First-principles data

At the EAM (force field) level, Cu3 Ni1 [C2/m, monoclinic] (+0.75% (001) biaxial strain) shows a volume of 11.8 Å³ per atom.
At the DFT-PBEsol level, Fe1 O3 S1 Sc2 [P-6m2, hexagonal] (spins antiparallel between neighbouring (0001) planes) shows a magnetic moment of 0.00 μB per atom.